{"compound": "monoclinic BaSrIr2Rh4In8", "space_group": "P2/m", "method": "r2SCAN", "V/N [Å^3/atom]": 22.1}
{"compound": "orthorhombic BaCaZnSb2", "space_group": "Cmc21", "method": "r2SCAN", "lattice parameter a [Å]": 4.657, "b-axis length [Å]": 18.35, "cell parameter along the c axis [Å]": 7.414}
{"compound": "orthorhombic Sr2HfTe4", "space_group": "Pbam", "method": "r2SCAN", "average electron effective mass [m_0]": 0.46}
{"compound": "tetragonal Mn5FeNi4", "space_group": "P4/m", "method": "PBEsol", "net spin moment [μB per atom]": 2.11}